When a Si substitutional on Sb in LaNiSb in No. 194 (on 1 of 8 sublattice sites) is calculated with rev-vdW-DF2 (remark: doubtful: it includes the strain energy of another functional's geometry), the substitution energy E_sub is 0.29 eV.
When a Si substitutional on O (2-fold site) in palmierite-type Ba3Nb2O8 (on 1 of 32 sublattice sites) is calculated with r2SCAN+D3(BJ)-ATM, the substitution energy E_sub is 8.24 eV.
When a Bi substitutional on Sn in SnTe2 in No. 186 (on 1 of 8 sublattice sites) is calculated with vdW-DF3-opt1 (remark: doubtful: it includes the strain energy of another functional's geometry), the substitution energy E_sub is 0.07 eV.
When a P substitutional on C in tetragonal YC2 (on 1 of 16 sublattice sites) is calculated with optB88-vdW (remark: doubtful: it includes the strain energy of another functional's geometry), the substitution energy E_sub is 0.73 eV.
We ran HSE06 hybrid DFT on Sb substituting for Cd in CdSiP2 in I-42d (1 in 8) (remark: doubtful: it includes the strain energy of another functional's geometry) and found that its substitution energy E_sub is 2.86 eV.
We ran PET-OMAD-S (machine-learned potential) on a Pd substitutional on Ru in RuAl2 in No. 139 (on 1 of 16 sublattice sites) and found that its substitution energy E_sub is 0.59 eV.
We ran SG4 on a Mo substitutional on vanadium in Cr3Si-type V3Pt (on 1 of 24 sublattice sites) and found that its substitution energy E_sub is 0.51 eV.
We ran HSE06 hybrid DFT on a Ge substitutional on Ga in La6AuGa in No. 12 (on 1 of 4 sublattice sites) and found that its substitution energy E_sub is -0.48 eV.
When Cd substituting for Ga (site 5 of 6) in InGa6As6Sb in Cm (1 in 18) is calculated with DFT-LDA (remark: doubtful: it includes the strain energy of another functional's geometry), the substitution energy E_sub is 0.85 eV.
When a Pb substitutional on Ta in ordered Ta0.5Nb0.5W2 in No. 164 (on 1 of 6 sublattice sites) is calculated with optB88-vdW (remark: doubtful: it includes the strain energy of another functional's geometry), the substitution energy E_sub is 3.85 eV.
We ran r2SCAN meta-GGA on an Au substitutional on Pt (11-fold site) in LaPt6Ge3Si in No. 187 (on 1 of 18 sublattice sites) and found that its substitution energy E_sub is 1.24 eV.
When a Ga substitutional on Ge (next to 6 Ni and 3 Pd) in PdNiGe in No. 157 (on 1 of 9 sublattice sites) is calculated with PET-OMAD-S (machine-learned potential), the substitution energy E_sub is 0.15 eV.
We ran SevenNet-l3i5 (machine-learned potential) on a Cu substitutional on Ni in Rh2PtNi in No. 123 (on 1 of 8 sublattice sites) and found that its substitution energy E_sub is 0.08 eV.
When In substituting for Al in YZn2Al2 in I4/mmm (1 in 10) is calculated with GGA-PBEsol, the substitution energy E_sub is 0.35 eV.
When a Hf substitutional on Ta (site 1 of 3) in ordered Ta0.75Nb1.25C in No. 156 (on 1 of 12 sublattice sites) is calculated with PET-MAD-S 1.6 (machine-learned potential), the substitution energy E_sub is -0.10 eV.
We ran r2SCAN+rVV10 on an In substitutional on Pd (next to 6 Pd and 8 Sc) in Sc4RhPd3 in No. 123 (on 1 of 12 sublattice sites) and found that its substitution energy E_sub is 1.03 eV.
When a Sn substitutional on Sb in ordered In0.5Ga0.5As0.75Sb0.25 in No. 42 (on 1 of 4 sublattice sites) is calculated with PET-OMat-S+D3(BJ) (machine-learned potential), the substitution energy E_sub is 0.61 eV.
We ran r2SCAN meta-GGA on a P substitutional on Se (site 1 of 3) in Zn7S4Se3 in No. 160 (on 1 of 9 sublattice sites) and found that its substitution energy E_sub is 2.00 eV.
We ran r2SCAN meta-GGA on a Ti substitutional on Zr (site 3 of 4) in HfZr4CN4 in No. 107 (on 1 of 20 sublattice sites) and found that its substitution energy E_sub is 0.40 eV.
When an Ir substitutional on Pt (next to 8 Pt and 4 V) in V2Pt3 in No. 139 (on 1 of 15 sublattice sites) is calculated with optB88-vdW (remark: doubtful: it includes the strain energy of another functional's geometry), the substitution energy E_sub is 0.21 eV.
We ran PET-OMat-S (machine-learned potential) on a Fe substitutional on Ru in MoRu2Ni in No. 123 (on 1 of 16 sublattice sites) and found that its substitution energy E_sub is 0.03 eV.
We ran GGA-PBEsol on a Sb substitutional on Sn (next to 3 Ge and 1 Si) in SnGe4Si in No. 6 (on 1 of 4 sublattice sites) (remark: doubtful) and found that its substitution energy E_sub is 0.49 eV.
We ran DFT-LDA on a Mn substitutional on Cr in Sc2CrC2 in No. 12 (on 1 of 6 sublattice sites) (remark: doubtful: it includes the strain energy of another functional's geometry) and found that its substitution energy E_sub is -0.28 eV.
We ran GGA-PBEsol on a Sb substitutional on P (site 3 of 5) in Mo8P5 in No. 6 (on 1 of 10 sublattice sites) and found that its substitution energy E_sub is 2.99 eV.